First-principles data

Q: What does mBEEF give for SrCaGaSbO6 (space group I-4) (remark: doubtful: the cell and its end members may not have kept one structure)?
A: The energy of mixing ΔE_mix (reference states: Sr2GaSbO6 and Ca2GaSbO6, both in space group I4/m) is 5.127 meV atom⁻¹.